compound, case, theory, remark, result
adsorbed CH₃C(CH)OH on Rh(211), -, rev-vdW-DF2, this method missed its lab check, "formation energy (against CH4(g), H2O(g) and H2(g)) 2.07 eV"
Ru(CH3C(O)CHC(CH2)O)(acac)2 adsorbed on Ru(10-11), acac: acetylacetonate, optB88-vdW//rev-vdW-DF2, "the same calculation in rev-vdW-DF2 missed its lab check; close to its periodic image, so may depend on the cell's size", "formation energy (against Ru(s), CH4(g), H2O(g) and H2(g)) 11.04 eV"
adsorbed MoN on Mo(110), -, RPBE//rev-vdW-DF2, the same calculation in rev-vdW-DF2 missed its lab check, "formation energy (against Mo(s), NH3(g) and H2(g)) 0.43 eV"
oxygen vacancy (V_O) in a-InGaZnO₄, "mean over 5 sites with 2 In + 1 Ga + 1 Zn around the O site, Fermi level at the conduction band minimum, against ½O2", HSE06 hybrid DFT, "a learned potential made the glass; not checked against measurements; some of its traps are shallow in r2SCAN, and may ionise in a larger cell", formation energy (charge 0) 3.34 eV
CCH2CH2CCCH2CHC adsorbed on Ir(111), -, optB88-vdW//rev-vdW-DF2, the same calculation in rev-vdW-DF2 missed its lab check, formation energy (against CH4(g) and H2(g)) 6.43 eV